{"compound": "TiCo₄Ir₃ intermetallic", "space_group": "I4/mmm", "system": "under an applied pressure of 9 GPa", "method": "DFT (PBEsol)", "volume [Å³ per atom]": 12}